Computed values

parallel-plate capacitor of wurtzite-type Al0.67Sc0.33N(0001) with both Au(111) plates grounded, t = 8 cation layers, ordered zigzag chains of minority cations, fcc Au strained to film, monodomain, abrupt interfaces, layers numbered along +P | r²SCAN+rVV10 (remark: not checked against measurements; an electrode reconstructed) | out-of-plane polar cation–anion displacement δ_z in cation plane 7: 0.46 Å | out-of-plane polar cation–anion displacement δ_z in cation plane 8: 0.52 Å
LuPt2Si [Pnma], r2SCAN structure, axes c < b < a | r²SCAN with spin–orbit coupling + Boltzmann transport with a constant mean free path (remark: the same calculation in r2SCAN missed its lab check) | ordinary Hall coefficient R_0 at 295 K in a weak field parallel to a (negative for electron-like carriers): -0.914 ×10⁻¹⁰ m³/C | normal Hall coefficient at 295 K (low field along b, negative for n-type conduction): -7.76 ×10⁻¹⁰ m³/C | normal Hall coefficient at 295 K in a weak magnetic field parallel to c (negative for n-type conduction): -2.66 ×10⁻¹⁰ m³/C | ordinary R_H at 295 K (low-field limit, directional average, negative if electron-like): -3.78 ×10⁻¹⁰ m³/C
amorphous indium zinc oxide with an atomic In:Zn ratio of 1:1, In atom (bonded to 5 O; 3.62 Å from the defect) at an O vacancy holding one H (charge +1; as H on metal; the missing O was bonded to 1 In and 3 Zn; nearest metals Zn at 1.9 Å, Zn at 2.0 Å, Zn at 2.2 Å, In at 2.4 Å and Zn at 3.0 Å) | DFT (r2SCAN) (remark: such values missed their lab check, which had only other elements; a learned potential made the glass) | ¹¹⁵In C_Q: -312 MHz | electric-field-gradient (EFG) asymmetry η: 0.15
methylated a-SiO2 representing SiOCH, with surface densities of 2.8 nm⁻² for Si-CH3 and 1.4 nm⁻² for OH, Si2Cl6 adsorbed, simulation cell cross-section 1.45 nm² | rev-vdW-DF2//r²SCAN+rVV10 (remark: not checked against measurements; one patch of a glass that a learned potential made; the slab may have a lower form) | adsorption energy of the intact molecule, negative when bound: -0.50 eV